When BaNiP (Cmce) is calculated with r2SCAN, the atomic volume is 22.5 Å³/atom.
When Be3 Cu2 O5 (I$\bar{4}$m2) is calculated with r2SCAN+U, the atomic volume is 8.3 Å³/atom.
When Mg2Ti3Pd19Au4 (C2/m) is calculated with r2SCAN, the ρ is 11.64 g/cm3, the decomposition energy (negative if stable) is 21 meV per atom, the E$_{coh}$ is 4.36 eV per atom and the DOS(E$_F$) is 0.49 per eV per atom.
We ran r2SCAN on Y3Ni2CuSi5Se (Pmmn) and found that its net spin moment is 0.00 Bohr magnetons per atom.
We ran r2SCAN on double perovskite tricalcium tungstate and found that its ΔE$_f$ is -3.06 eV per atom. As measured, it has a formation enthalpy of -2933 kJ/mol (298 K).
When Ge1 Ir1 Li1 O4 (P4$_1$22) is calculated with HSE06, the calculated VBM–CBM gap is 3.98 eV.
We ran RPBE on Hf3 Os4 Tl3 Zr3(001) (I4mm) (slab: large) and found that its RPBE-calculated hydrogen adsorption energy ΔE_H* is -0.36 eV.
When Hg2 In8 S13 Se3 Sn1 (R3m) is calculated with r2SCAN+rVV10, the ρ is 5.42 g/cm3, the decomposition energy (negative if stable) is 11 meV per atom and the E$_{coh}$ is 3.41 eV per atom.